ScCo6Ga6 (Immm); DFT (r2SCAN); (ρλ)_max (worst transport axis): 24.5 ×10⁻¹⁶ Ω m²